{"formula": "Si–C bond cleavage in the SiC or SiCO cluster model Si(OH)3-CH2SiH3 by HF in aqueous solution", "case": "1 further explicit water, etchant at 1 mol/L, dissociative path", "xc": "ωB97M-V/SMD//B3LYP-D4", "remark": "this method missed its lab check", "free energy of the pre-reaction complex with respect to the isolated reactants at 25 °C [kJ mol⁻¹]": 22.0, "Gibbs energy of the first transition state relative to the separated reactants (Si-C breaks and 2 H transfers, 25 °C) [kJ/mol]": 164.6, "ΔG of INT relative to isolated reactants at 25 °C (bond broken, vacated site empty) [kJ mol⁻¹]": 126.3, "Gibbs free energy of TS2 (Si–F bond formation and 2 H transfers) relative to the separated reactants at 25 °C [kJ mol⁻¹]": 150.7, "ΔG of the product complex vs. separated reactants (25 °C) [kJ mol⁻¹]": -80.7}